DFT results

formula; space group; case; theory; orientation-averaged phonon thermal conductivity at 600 K calculated with the HSE06 hybrid functional [W/m·K]; phonon thermal conductivity κph in the direction where it is lowest, from the Boltzmann equation with HSE06 at 600 K [W/m·K]; max-to-min anisotropy ratio of the phonon thermal conductivity at 600 K from HSE06 BTE calculations; average phonon broadening relative to mode frequency at 600 K from the BTE with the HSE06 hybrid functional [%]; relative coherence contribution to the lattice thermal conductivity at 600 K (BTE, HSE06) [%]
YVO4; I41/amd; temperature: 600; Boltzmann equation in the hybrid HSE06; 4.5; 3.91; 1.47; 4.02; 13.56